Q: What does GGA-PBEsol give for a neutral vacancy on the cadmium sublattice in CdMg2O4Zn [R-3m, #166] (32-atom cell, from the pure elements)?
A: The defect formation energy is 4.0 eV.

Task: estimate the MACE-MPA-0 (machine-learned potential) result for neutral antisite phosphorus on the aluminum sublattice (site 3 of 3) in Al3As2GaP2 [Pm, #6] (32-atom cell, from the pure elements).
Answer: defect formation energy 2.1 eV

Q: What does MACE-MPA-0 (machine-learned potential) give for neutral antisite tantalum on the germanium sublattice in GeLiO5Ta [C2/c, #15] (32-atom cell, from the pure elements)?
A: The defect formation energy is -3.1 eV.

Q: What does PET-OMat-S+D3(BJ) (machine-learned potential) give for a neutral Al vacancy (next to 1 Al and 3 Se) in a sheet of Al2SeS (36-atom cell, from the pure elements)?
A: The defect formation energy is 1.9 eV.

Q: What does GGA-PBEsol give for the neutral oxygen self-interstitial in NbO8TaY2 [C2, #5] (24-atom cell, from the pure elements)?
A: The defect formation energy is 1.3 eV.

Q: What does AM05 give for a neutral vacancy on the sodium sublattice (3-fold site) in BiNa6P [P-6m2, #187] (24-atom cell, from the pure elements) (remark: doubtful: it includes the strain energy of another functional's geometry)?
A: The defect formation energy is 1.0 eV.

Task: estimate the PET-MAD-S 1.6 (machine-learned potential) result for a neutral vacancy on the silicon sublattice (site 4 of 6) in HfSi8Ti2Zr [Amm2, #38] (36-atom cell, from the pure elements).
Answer: defect formation energy 1.6 eV

Q: What does PW91 give for neutral antisite gallium on the aluminum sublattice (site 2 of 2) in Al2GaInO6 [R3, #146] (40-atom cell, from the pure elements) (remark: doubtful: it includes the strain energy of another functional's geometry)?
A: The defect formation energy is 3.2 eV.